First-principles data

We ran r²SCAN on MgSi5 (magnesium silicide) (Cm) and found that its density is 2.30 g/cc, its energy above the convex hull of competing phases is 65 meV atom⁻¹, its cohesive energy per atom is 4.16 eV atom⁻¹ and its Fermi-level density of states is 0.04 per eV per atom.
We ran r²SCAN+U+rVV10 on FeReF7 (C2221) and found that its density is 5.56 g/cc, its energy above the convex hull of competing phases is 35 meV atom⁻¹ and its Fermi-level density of states is 0.32 per eV per atom.